r2SCAN meta-GGA gives an ordered alloy with Y on 1 of 16 Mo sites in Mo (Im-3m) (neutral Mo15Y cell of symmetry Pm-3m, in tension along [100], other stresses relaxed) a transverse strain (perpendicular to the load and to [010], at 1% tensile strain) of -0.2 %, a transverse strain (perpendicular to the load and to [010], at 2.5% tensile strain) of -0.6 %, a transverse strain (perpendicular to the load and to [010], at 5% tensile strain) of -1.2 %, a transverse strain (perpendicular to the load and to [010], at 7.5% tensile strain) of -1.8 %, a transverse strain (perpendicular to the load and to [010], at 10% tensile strain) of -2.5 % and a transverse strain (perpendicular to the load and to [010], at 12.5% tensile strain) of -3.2 %.